Computed values

According to PET-OMat-S (machine-learned potential), v_P⁰ (4-fold site) in CsCd4P3 (space group P4/mmm) (32-atom cell, chemical potentials of the pure elements) has a formation energy of 1.06 eV.

According to PET-OMat-S (machine-learned potential), a neutral Rb vacancy in RbAlC2O6 (space group R-3) (40-atom cell, from the pure elements) has a formation energy of 3.92 eV.

According to DFT-HSE06, H_i⁰ in PdZn8 (space group I4/mmm) (supercell size: 27 atoms, chemical potential limit: Zn-rich) (remark: doubtful: it includes the strain energy of another functional's geometry) has a formation energy of 1.34 eV.

According to PET-OMat-S (machine-learned potential), Ti_Si⁰ in TaTi2C2Si (space group P-3m1) (48-atom cell, chemical potentials of the pure elements) has a formation energy of 1.22 eV.

At the DFT-PBEsol level, v_P⁰ (site 2 of 7) in Ta2Nb6AsP7 (space group Pm) (32-atom cell, chemical potentials of the pure elements) shows a formation energy of 4.43 eV.

According to DFT-PBEsol, a neutral In vacancy in In2TiO5 (space group Cmcm) (48-atom cell, from the pure elements) has a formation energy of 8.45 eV.

According to mBEEF, v_Ag⁰ in CaYAgS3 (space group P21/m) (24-atom cell, chemical potentials of the pure elements) (remark: doubtful: it includes the strain energy of another functional's geometry) has a formation energy of 0.61 eV.

At the BEEF-vdW level, v_Ca⁰ in CaYPt2 (space group P4/mmm) (32-atom cell, chemical potentials of the pure elements) (remark: doubtful: it includes the strain energy of another functional's geometry) shows a formation energy of 2.22 eV.

At the DFT (LDA) level, v_Mo⁰ (site 4 of 4) in Mo4SeTe7 (space group Cm) (24-atom cell, chemical potentials of the pure elements) (remark: doubtful: it includes the strain energy of another functional's geometry) shows a formation energy of 3.38 eV.

According to DFT-r2SCAN, v_Pd⁰ (next to 3 Al, 1 In and 9 Pd) in Pd8InAl2 (space group P-1) (33-atom cell, chemical potentials of the pure elements) has a formation energy of 1.43 eV.

At the DFT-r2SCAN level, N_i⁰ in Hf2ZrNbN4 (space group I-4m2) (32-atom cell, chemical potentials of the pure elements) (remark: doubtful) shows a formation energy of 2.99 eV.

At the DFT-HSE06 level, B_i⁰ in ZrCu3 (space group C2/m) (supercell size: 36 atoms, chemical potential limit: Cu-rich) (remark: doubtful: it includes the strain energy of another functional's geometry) shows a formation energy of 0.58 eV.

According to DFT-PBEsol, v_Si⁰ in La2InSi2 (space group P4/mbm) (30-atom cell, chemical potentials of the pure elements) has a formation energy of 1.41 eV.

At the SevenNet-l3i5+D3(BJ) (machine-learned potential) level, Ga_Sb⁰ (site 3 of 3) in Ga6AlAs4Sb3 (space group P1) (28-atom cell, chemical potentials of the pure elements) shows a formation energy of 0.65 eV.

At the DFT-PBEsol level, v_Cu⁰ in CuAu2Te4 (space group C2/m) (28-atom cell, chemical potentials of the pure elements) shows a formation energy of -0.33 eV.

According to DFT-r2SCAN, v_Ni⁰ in MoCo2Ni (space group I4/mmm) (32-atom cell, chemical potentials of the pure elements) (remark: doubtful: the cells may differ in a second way, such as a distortion that only some of them made, so their differences needn't come from the stated change) has a formation energy of 1.68 eV.

According to DFT-HSE06, a neutral Ag vacancy in KAgC2 (space group P4/mmm) (32-atom cell, from the pure elements) (remark: doubtful: it includes the strain energy of another functional's geometry) has a formation energy of 3.64 eV.

According to DFT-PBEsol, v_Pt⁰ (site 1 of 3) in Mg2Pt4AlSi3 (space group P-4m2) (40-atom cell, chemical potentials of the pure elements) has a formation energy of 1.87 eV.

According to r2SCAN+D3(BJ), Sb_Ga⁰ (next to 2 As and 2 Sb) in Ga4AsSb3 (space group P-4m2) (32-atom cell, chemical potentials of the pure elements) has a formation energy of 2.13 eV.

According to SevenNet-0 (machine-learned potential), F_i⁰ in Rb2CdSnTe4 (space group I-42m) (32-atom cell, chemical potentials of the pure elements) has a formation energy of -2.54 eV.

At the DFT-PBEsol level, a neutral Ag-on-Bi antisite in Pd6AgBi (space group P4/mmm) (32-atom cell, from the pure elements) shows a formation energy of 1.29 eV.

At the DFT-PBEsol level, v_Sn⁰ in Y5SnSi2 (space group I4/mcm) (32-atom cell, chemical potentials of the pure elements) (remark: doubtful: it relaxed to a cell whose proportions differ from the given one's by over 8%) shows a formation energy of 3.86 eV.

At the optPBE-vdW level, Li_i⁰ in Li2SrSnSe4 (space group I-42m) (32-atom cell, chemical potentials of the pure elements) (remark: doubtful: it includes the strain energy of another functional's geometry) shows a formation energy of -0.09 eV.

At the DFT-HSE06 level, Ge_Ca⁰ in Ca2Cu4ZnGe3 (space group P-4m2) (30-atom cell, chemical potentials of the pure elements) (remark: doubtful: it includes the strain energy of another functional's geometry) shows a formation energy of 3.09 eV.